DFT results

revTPSS predicts that Pd3Sn [P-6m2] (biaxially strained by +2.4% in the (0001) plane, cell otherwise fixed) has a mean Fermi speed of 3.952 10⁵ m/s.

WC predicts that CLaOSc [R3m] has a mean Fermi speed of 2.348 10⁵ m/s.

DFT (PBE) gives CdIn [Pmmn] (remark: doubtful) a mean Fermi speed of 11.21 10⁵ m/s.

DFT (PBE) predicts that simple cubic antimony has a mean Fermi speed of 15.63 10⁵ m/s.

DFT (PBEsol) predicts that NaCl-type tin antimonide has a mean Fermi speed of 13.22 10⁵ m/s, a G_VRH of 27.88 GPa, a VRH-averaged elastic modulus E of 72.23 GPa, a c11 of 137.3 GPa, a c12 of 19.66 GPa and a c44 of 16.04 GPa.

DFT (PBEsol) gives Mo2NbZr [P2/m] (remark: doubtful) a mean Fermi speed of 4.448 10⁵ m/s.

DFT (r2SCAN) gives NiW [P4/mmm] (-3.6% isotropic strain within the (001) plane) a mean Fermi speed of 4.120 10⁵ m/s.

DFT (PBE) predicts that PdPt3 [Pm-3m] (remark: doubtful) has a mean Fermi speed of 2.767 10⁵ m/s.

DFT (PBE) predicts that GdYO2 [R3m] (+2% biaxial strain in the (0001) plane) has a mean Fermi speed of 1.620 10⁵ m/s, a highest spin magnetic moment among all atomic sites of 6.897 μB, a total energy per atom referenced to zero strain of 7.371 meV/atom and a mean in-plane stress σ_∥ (positive = tensile) of 3.587 GPa.

revPBE+D3(BJ) gives B2 AgLi (remark: doubtful) a mean Fermi speed of 10.33 10⁵ m/s.

As measured, FeNi3 (Cu3Au type, Pm-3m) has an ordered moment of 2.97 μB (for Fe, ordered, neutron diffraction). DFT (PBE) predicts that FeNi3 [Fm-3m] has a mean Fermi speed of 2.473 10⁵ m/s, a highest spin magnetic moment among all atomic sites of 2.879 μB and a relative energy E_rel (reference: Pm-3m structure) of 114.8 meV/atom.

DFT (r2SCAN) predicts that Mo2PtRh [Pmm2] (+0.8% isotropic strain within the (100) plane) (remark: doubtful) has a mean Fermi speed of 4.281 10⁵ m/s.

AM05 predicts that MoN2Ti [P-3m1] (+1.5% isotropic strain within the (0001) plane) has a mean Fermi speed of 3.210 10⁵ m/s.

rev-vdW-DF2 predicts that AgAl2Cu [P2/m] (+2.4% isotropic strain within the (001) plane) has a mean Fermi speed of 9.321 10⁵ m/s, a total energy per atom referenced to zero strain of 5.638 meV/atom and a mean in-plane stress σ_∥ (positive = tensile) of 2.385 GPa.

DFT (r2SCAN) predicts that GaInNSb [P3m1] (+0.5% isotropic strain within the (0001) plane) (remark: doubtful) has a mean Fermi speed of 4.349 10⁵ m/s.

DFT (PBE) gives AuCd [P-6m2] (remark: doubtful) a mean Fermi speed of 11.98 10⁵ m/s.

DFT (r2SCAN) gives HfSi2Ti [Cmmm] (remark: doubtful) a mean Fermi speed of 4.368 10⁵ m/s.

DFT (r2SCAN) predicts that Al2Cd [I4/mmm] has a mean Fermi speed of 13.98 10⁵ m/s.

DFT (PBE) gives cubic rhenium trioxide (under uniaxial strain of +2% in the [001] direction) a mean Fermi speed of 8.369 10⁵ m/s, a total energy per atom referenced to zero strain of 9.721 meV/atom and a tension-positive uniaxial stress of 11.19 GPa.

DFT-LDA predicts that L10 CuNi (-0.8% isotropic strain within the (001) plane) has a mean Fermi speed of 3.154 10⁵ m/s, a total energy per atom referenced to zero strain of 0.858 meV/atom and a mean in-plane stress σ_∥ (positive = tensile) of -1.936 GPa.

DFT (PBEsol) predicts that PbCdSTe [Pmm2] has a mean Fermi speed of 5.736 10⁵ m/s.

DFT (PBE) gives AgBiCuPd [P3m1] (remark: doubtful) a mean Fermi speed of 7.502 10⁵ m/s.

Experimentally, unstrained MnS (α, Fm-3m) has an ordered moment of 5 μB (for Mn, 4.2 K). DFT (PBEsol) predicts that manganese sulfide [P63/mmc] (under uniaxial strain of -3.6% in the [0001] direction) has a mean Fermi speed of 2.595 10⁵ m/s and a highest spin magnetic moment among all atomic sites of 3.707 μB.

DFT (r2SCAN) gives BaO2Pd [P4/mmm] a mean Fermi speed of 2.692 10⁵ m/s.